Simulation summary

Hf₄RhCu (P4/mmm), (101) surface plane, 12.2 Å thick film; PBEsol; D(E) averaged from about 0.2 eV below to about 0.2 eV above E_F 0.779 states/eV per atom
NbIr₂Cu, (100) slab, ~8 Å slab cut parallel to {110} of the tetragonal parent structure, with Ag occupying the outermost Cu sites; PBEsol; D(E) averaged from about 0.2 eV below to about 0.2 eV above E_F 0.836 states/eV per atom
Sc₅ZrAu₄ (P4/mmm), (110) surface plane, 9.3 Å thick film; PBEsol; D(E) averaged from about 0.2 eV below to about 0.2 eV above E_F 1.007 states/eV per atom
Cu₂MoCl₆ (R3̄), freestanding sheet, 2-layer-thick film; rev-vdW-DF2; D(E) averaged from about 0.2 eV below to about 0.2 eV above E_F 0.503 states/eV per atom; spin polarization near E_F 99.98 %; largest local spin magnetic moment μ_spin 1.760 μB
V₂MoB₄ (Immm), (100) surface plane, 7.5 Å thick film; HSE06; D(E) averaged from about 0.2 eV below to about 0.2 eV above E_F 0.330 states/eV per atom
La₃CSb (P6₃/mmc), (101̄0) surface plane, 18.1 Å thick film; HISS; D(E) averaged from about 0.2 eV below to about 0.2 eV above E_F 0.833 states/eV per atom
Ca₂Cu₂PAs (P6̄m2); PBEsol; D(E) averaged from about 0.2 eV below to about 0.2 eV above E_F 0.164 states/eV per atom; G_Hill 50.77 GPa; Young's modulus (Voigt–Reuss–Hill average) 124.5 GPa; elastic stiffness coefficient c11 187.5 GPa; elastic stiffness coefficient c12 52.48 GPa; elastic stiffness coefficient c13 39.12 GPa
Co₆GaAl₅ (Cmmm), (010) surface plane, 6.0 Å thick film; r²SCAN; D(E) averaged from about 0.2 eV below to about 0.2 eV above E_F 0.777 states/eV per atom